Calculated properties

Calculations on Bi3 Cs3 S1 Se3 Te2 in Cm with GGA-PBEsol yield a volume of 34.7 Å³ per atom.

With rVV10, we obtain for ScSnSbTe4 in R3m an energy of formation of -0.54 eV per atom.

With GGA-PBEsol, we obtain for ordered In0.25Ga0.5Al0.25As in Cm (at the lattice parameters of InGa2AlP4) (remark: doubtful) a mean electronic relative permittivity of 11.42 and a long-wavelength refractive index (mean over directions) of 3.379.

Calculations on F6 Li1 Nb1 in Fm-3m with HSE06 yield a theoretical band gap of 7.54 eV.

Calculations on Ca1 I1 Li1 Te1 in R3m with GGA-PBEsol yield a shear modulus (Hill average) of 3.25 GPa, a Young's modulus (Hill average) of 9.17 GPa, an elastic constant C11 of 22.13 GPa, an elastic constant C12 of 14.89 GPa and an elastic constant C13 of 13.72 GPa.

With GGA-PBEsol, we obtain for Ca1 Pt1 Sr1 Zn1 in F-43m an elastic Debye temperature of 197.4 K.

Calculations on Al3P2As in I-4m2 with GFN1-xTB (tight binding) yield a volume of 21.5 Å³ per atom.

With GAM, we obtain for C1 Ti1 V1 in P21/m a volume of 11.7 Å³ per atom.